Calculated properties

## ordered W0.5Mo0.5Te2 (Cm), isolated sheet, 1 ML
LDA results
ionization energy: 5.09 eV

## ordered ZnS0.6Se0.4 (R3m), (11-20) slab, t_film = 5.7 Å
PBE results
ionization energy: 5.88 eV

## MgCd2Zn3O6 (C2), (100) surface, 10.1 Å film
PBE results
ionization energy: 5.72 eV

## SnGeO4 (Cmmm), (100) surface, 6.5 Å film
PBE0@PBE results
ionization energy: 9.91 eV

## Pb3C2Ge (P3m1), (11-20) slab, t_film = 8.0 Å
LDA results
ionization energy: 4.49 eV

## HfBa2O4 (I4/mmm), (001) slab, t_film = 6.8 Å
HSE06@PBE results
ionization energy: 4.77 eV

## AlIn2As2Sb (Imm2), (010) slab, t_film = 8.7 Å
PBE results
ionization energy: 4.67 eV

## Sn3SeTe2 (P-3m1), (11-20) surface, 8.9 Å film
LDA results
ionization energy: 4.85 eV

## KO3Cl (Pnma), (100) slab, t_film = 20.7 Å
PBEsol results
ionization energy: 6.53 eV

## chalcopyrite magnesium silicon diphosphide (I-42d), (110) slab, t_film = 4.1 Å
PBEsol results
ionization energy: 5.64 eV

## reidite (zirconium(IV) silicate), (001) slab, t_film = 10.6 Å
HSE06@PBE results
ionization energy: 8.67 eV

## CrOCl, sheet
HSE06 results
ionization energy: 7.72 eV

## AuCsBr3 perovskite (I4/mmm), (100) slab, t_film = 11.9 Å
PBE results
ionization energy: 6.19 eV

## Sb4S3Te3, sheet
PBE results
remark: doubtful
ionization energy: 5.92 eV

## InGaZnO4 (indium gallium zinc oxide) (R3m), (11-20) slab, t_film = 5.0 Å
vdW-DF results
remark: doubtful: the cells may differ in a second way, such as a distortion that only some of them made, so their differences needn't come from the stated change
ionization energy: 5.90 eV

## TiSiN2O (Cc), (010) slab, t_film = 11.6 Å
HSE06 results
ionization energy: 5.94 eV

## Ca3BN3 (P4/mmm), (110) slab, t_film = 12.6 Å
PBE results
ionization energy: 2.75 eV

## alpha-cristobalite SiO2 (P41212), (001) surface, 7.0 Å film
WC results
ionization energy: 8.08 eV
observed: SiO2 (amorphous): ionisation energy 9.4 eV

## Si3N4 (trisilicon tetranitride), slab cut parallel to the (0001) plane, with a thickness of about 7 Å
LDA results
ionization energy: 6.19 eV

## MoSBr (F-43m), (001) slab, t_film = 5.0 Å
PBE results
ionization energy: 4.78 eV

## SnGeS2Se2 (C2/m), isolated sheet, thickness of 2 layers
rev-vdW-DF2 results
ionization energy: 5.99 eV

## Bi4Sb2Te9 (C2/m), isolated sheet, thickness of 2 layers
r2SCAN+D3(BJ) results
ionization energy: 5.11 eV

## ordered Cd0.5Zn0.5S (P3m1), (11-20) slab, t_film = 3.9 Å
HSE06@PBE results
ionization energy: 7.05 eV

## AlGaScN3 (I4mm), (110) slab, t_film = 4.3 Å
PBEsol results
ionization energy: 4.16 eV